Simulation summary

Within r2SCAN+rVV10, AlSeI (Pnma) is found to have a density of 4.12 g/cm³, an energy above competing phases of 18 meV/atom and a cohesive energy of 3.52 eV/atom. As measured, AlSeI (monoclinic, P21/m) has a density of 3.3 g/cm³.